Calculated properties

When NaLiB2O4 (#82) (P = 4.5 GPa) is calculated with PBE, the electron effective mass is 0.66 m0.
When MgZnAs2O7 (C2) (C2 order with 33% unlike pairs) is calculated with PBEsol+D3, the electron effective mass is 0.34 m0.
We ran PBE on ordered Ge1.5Si1.5N4 (#9) and found that its electron effective mass is 0.47 m0.
When SnZnO2 (P4mm) is calculated with mBJ, the electron effective mass is 0.59 m0.
We ran mBJ on TaSbO5 (#65) and found that its electron effective mass is 0.29 m0.
When ZrS2 (#14) is calculated with LDA, the electron effective mass is 0.53 m0.
We ran rev-vdW-DF2 on HgBr (#139) (-0.8% [100] uniaxial strain) and found that its electron effective mass is 0.32 m0.
When pyrochlore In2Ge2O7 (biaxially strained by +1% in the (001) plane) is calculated with LDA, the electron effective mass is 0.20 m0.
When SnO2 (#137) is calculated with PBEsol, the electron effective mass is 0.15 m0. In the lab, SnO2 (P42/mnm) shows an electron mass of 0.3 m_e (density-of-states).
We ran r²SCAN on Mg2Cd2Se3Te (#156) and found that its electron effective mass is 0.16 m0.
We ran LDA on Tl2BiAsSnS6 (#143) and found that its electron effective mass is 0.55 m0.
When La2LuAlO6 (#187) is calculated with optB88-vdW, the electron effective mass is 0.44 m0.
When a two-dimensional crystal of Ge2PBr (uniaxial Δa/a0 = -2.4%, with a the shortest lattice vector) is calculated with LDA, the electron effective mass is 0.44 m0.
When ZrBr4 (#13) is calculated with r2SCAN+D3(BJ) (remark: doubtful: the k-points may have missed a band edge, or a crossing of bands), the electron effective mass is 3.14 m0.
We ran r2SCAN+rVV10 on MgZn5O6 (#21) (-3% [001] uniaxial strain) and found that its electron effective mass is 0.22 m0.
We ran revPBE on HfGeSi4N8 (F-43m) and found that its electron effective mass is 0.31 m0.